DFT results

r²SCAN predicts that Sc2ReO5 in #87 (without spin polarization) has a formation energy of -2.85 eV/atom.

r²SCAN predicts that K2BaSiO4 in #140 has a formation energy of -2.62 eV/atom.

r²SCAN+U predicts that CoMn2TcO6 in #14 has a formation energy of -1.70 eV/atom.

r²SCAN gives Li5Ni2H13 in Cm a formation energy of -0.25 eV/atom.

r²SCAN+rVV10 gives BaAtI in P4/nmm a formation energy of -1.92 eV/atom.

r²SCAN predicts that Rb2Cu2ZrS4 in #12 has a formation energy of -1.28 eV/atom.

r²SCAN+D4 gives CH10O4N2S2 in #1 (without spin polarization) a formation energy of -0.63 eV/atom.

PBE predicts that SmSI in #14 has a formation energy of -1.78 eV/atom.

When CeSi2 (I41/amd) is measured, the formation enthalpy is -50 kcal/mol (298 K). r²SCAN gives CeSi2 in I41/amd a formation energy of -0.68 eV/atom.

In the lab, Mg(OH)2 (brucite, P-3m1) shows a formation enthalpy of -924.66 kJ/mol (298.15 K). r²SCAN predicts that magnesium hydroxide in #31 has a formation energy of -1.81 eV/atom.

r²SCAN gives W6Co16Si7 in #225 a formation energy of -0.21 eV/atom.

r²SCAN+rVV10 predicts that YAsS in #62 has a formation energy of -1.84 eV/atom.

r²SCAN+rVV10 predicts that Tl2HgO2 in #20 has a formation energy of -0.62 eV/atom.

r²SCAN gives Ho5In3 in #140 a formation energy of -0.53 eV/atom.

PBE gives CsTbCdTe3 in #63 a formation energy of -1.10 eV/atom.

PBE gives cesium tetrabromocadmate in #40 a formation energy of -1.45 eV/atom.

r²SCAN gives HfVMoN in #129 a formation energy of -1.01 eV/atom.

r²SCAN predicts that UGaAl in #191 has a formation energy of -0.26 eV/atom.

PBE predicts that Fe4Co3Ge in #166 has a formation energy of -0.09 eV/atom.

r²SCAN gives MgZn3Te4 in #115 a formation energy of -0.68 eV/atom.

r²SCAN+rVV10 predicts that Rb3CuCl5 in #15 has a formation energy of -1.77 eV/atom.

PBE gives LiMn2Ge in #216 a formation energy of -0.12 eV/atom.

rev-vdW-DF2 gives NaErS2 in #166 a formation energy of -1.95 eV/atom.

r²SCAN predicts that AgYTe2 in #156 has a formation energy of -1.08 eV/atom.

vdW-DF-cx gives PaNI in #166 a formation energy of -1.60 eV/atom.

r²SCAN gives La2Co3Te in R-3m a formation energy of -0.55 eV/atom.

r²SCAN predicts that NbRh3Be in #221 has a formation energy of -0.21 eV/atom.

PBE gives anti-Ruddlesden-Popper Ca4Sb2O in I4/mmm a formation energy of -1.64 eV/atom.

PBE0 predicts that YbClF in #129 has a formation energy of -3.25 eV/atom.

r²SCAN gives Ra2PdWO6 in #225 a formation energy of -2.34 eV/atom.

r²SCAN+rVV10 gives TlLuO2 in #166 a formation energy of -2.61 eV/atom.

r²SCAN+rVV10 gives NiMnI4 in R-3m a formation energy of -0.57 eV/atom.